At the r²SCAN level, Cr$_6$C$_5$ [C2/m] shows an energy of formation of 0.0 eV per atom. At the r²SCAN level, LaYPd$_6$ [P4/mmm] shows an energy of formation of -0.9 eV per atom. According to r²SCAN, ZnBe$_2$O$_3$ [Cmc2$_1$] has an energy of formation of -2.5 eV per atom. At the r2SCAN+U+rVV10 level, Cu2Si2O5 [P1] shows an energy of formation of -2.2 eV per atom. At the HSE06 level, SrMg23O24 [Fmmm] shows an energy of formation of -2.7 eV per atom. According to r2SCAN+rVV10, Li3TlCd6In2Te4Se8 [P-4] has an energy of formation of -0.7 eV per atom. According to r2SCAN+rVV10, RbLiCN$_2$ [P4/nmm] has an energy of formation of -0.7 eV per atom. At the r2SCAN+rVV10 level, KIrGe [P4/nmm] shows an energy of formation of 0.0 eV per atom. According to r²SCAN, Fe$_2$TaGe [Fm$\bar{3}$m] has an energy of formation of -0.1 eV per atom. At the r2SCAN+rVV10 level, Na2Hf6Ga3N4 [P3m1] shows an energy of formation of -1.1 eV per atom. At the r2SCAN+D4 level, LiB$_{20}$N$_{20}$ [P$\bar{1}$] shows an energy of formation of -1.3 eV per atom. At the r²SCAN level, CuMg$_8$Zn$_6$AlSe$_{16}$ [I$\bar{4}$2m] shows an energy of formation of -1.1 eV per atom.